Calculated properties

At the r²SCAN+rVV10 level, the neutral Se vacancy (site 1 of 3) in TiPtSe3Te (space group P3m1, #156) (24-atom supercell) (remark: doubtful: the average over energy may be far from the value at the Fermi level itself, and can even change the other way) shows an average DOS within approximately ±0.4 eV of the Fermi level of 0.479 states/eV per atom. At the r²SCAN+rVV10 level, the (10-11) surface of Mn3Ga4 (space group R-3m) (3.5 Å film) shows a work function of 4.1 eV. At the r²SCAN+SOC level, MgHf2C (space group R3m, #160) (remark: doubtful: it includes the strain energy of another functional's geometry) shows a heat of formation of -0.6 eV atom⁻¹. At the PET-OMAD-S (machine-learned potential) level, CsRbCd8P4Bi2 (space group C2/m) shows a heat of formation of -0.1 eV atom⁻¹. At the DFT-r2SCAN level, Au replacing Pt in IrPtCuAl (space group F-43m, #216) (1 out of 8) shows a ΔE_sub of 1.0 eV. At the r²SCAN+SOC level, the TaPt2 (110) surface (space group I4/mmm, #139) (7.2-Å-thick slab) shows a work function of 4.9 eV. At the PET-OMAD-S (machine-learned potential) level, the HgZn2S3 (010) surface (space group Cmc2_1, #36) (10.2-Å-thick slab) shows a surface energy γ of 0.4 J m-2. According to r²SCAN+SOC, Ta2V3Mo (space group R-3m, #166) has an average DOS within approximately ±0.4 eV of the Fermi level of 0.682 states/eV per atom and a mixing energy relative to TaV2 and TaMo2 in the Fd-3m structure of -93.87 meV/atom. At the SevenNet-0 (machine-learned potential) level, TiCo4Ni4 (space group I4/mmm, #139) shows a mean atomic volume of 11 A^3/atom. At the rev-vdW-DF2 level, Sn5Ge3O8 (space group Pmm2, #25) (remark: without LO-TO splitting) shows a top zone-centre optical mode of 532 1/cm. According to DFT-r2SCAN, P replacing O (site 3 of 4) in TiVO4 (space group P-1, #2) (1 out of 24) has an a-axis lattice constant of 3.793 Å, a unit cell dimension b of 6.287 Å, a c of 6.580 Å, a ⟨d⟩ from the doped site to its 4 NNs of 2.390 Å and a ΔV/V (per-atom volumes) of 2.312 %. At the DFT-HSE06 level, BaInAgSSe2 (space group Cmcm, #63) shows a harmonic average of the effective mass of holes over crystal directions of 0.760 m₀.